First-principles data

Ag2 Se3 Te2 (space group P-1) | r2SCAN+rVV10 | Ag 4d PDOS at EF (states/eV/Ag atom) 0.075 | Te 5s PDOS at EF (states/eV/Te atom) 0.009 | Te 5p PDOS at EF (states/eV/Te atom) 0.56 | Se 4p PDOS at EF (states/eV/Se atom) 0.27